Computed values

compound & system & functional & remark & share of the named motion in the band [%] \\
\hline
hydroxylated α-Al2O3(0001), with 15.3 bridging OH per nm² & band of the Al-O stretch of OH bonded to two Al (mixed with the bend of OH bonded to two Al; 2 modes per cell) at the reacting site before the step O-H* + O-Hf(OH)3* → (O)2Hf(OH)2* + H2O (earlier: HfCl4 binds at O-H and loses Cl as HCl, then H2O replaces the grafted group's Cl with OH, releasing HCl (three times)), 1.4 nm² cell & r2SCAN+rVV10 & less sure, as it couples to atoms that were held & 68 \\
a-InGaZnO$_{4}$ surface at a coverage of 6.9 OH/nm² & band of the umbrella of CH3 bonded to C (mixed with the wag of CH2 bonded to C and O; 3 modes per cell) at the reacting site after the step O-H* + Si(OEt)4 → O-Si(OEt)3* + EtOH, 1.2 nm² supercell & r2SCAN+rVV10 & one small patch, and a learned potential made the glass; the product may have lower forms & 66 \\